Calculated properties

With HISS, we obtain for PdSc<sub>3</sub>Ge<sub>3</sub>(001) surface in C2/m (12.3 Å thick layer) an electronic DOS in a window of about ±0.2 eV centered on the Fermi energy of 0.362 states/eV per atom. Calculations on Nb<sub>2</sub>Ta<sub>2</sub>HfC<sub>5</sub>(100) surface in C2/m (10.6 Å thick layer) with r²SCAN yield an electronic DOS in a window of about ±0.2 eV centered on the Fermi energy of 0.341 states/eV per atom. Calculations on Ti<sub>3</sub>HfC<sub>2</sub>As<sub>2</sub> in P3m1 with TM yield an electronic DOS in a window of about ±0.2 eV centered on the Fermi energy of 0.652 states/eV per atom. With r²SCAN, we obtain for InPd<sub>2</sub>Ti<sub>2</sub> in P4/mbm an electronic DOS in a window of about ±0.2 eV centered on the Fermi energy of 0.712 states/eV per atom. With r²SCAN, we obtain for marcasite-type NiSe2 in Pnnm an electronic DOS in a window of about ±0.2 eV centered on the Fermi energy of 0.595 states/eV per atom. Calculations on the (110) surface of Ba2As in Fm-3m (8.2 Å film) with r²SCAN+SOC yield an electronic DOS in a window of about ±0.2 eV centered on the Fermi energy of 0.921 states/eV per atom. With r²SCAN, we obtain for GaAuSr<sub>4</sub>(110) surface in P4/mmm (10.9 Å thick layer) an electronic DOS in a window of about ±0.2 eV centered on the Fermi energy of 0.915 states/eV per atom. With GGA-PBEsol, we obtain for SnPd<sub>7</sub>P<sub>2</sub> in Fmmm (remark: doubtful: it relaxed to a cell whose proportions differ from the given one's by over 8%) an electronic DOS in a window of about ±0.2 eV centered on the Fermi energy of 0.458 states/eV per atom.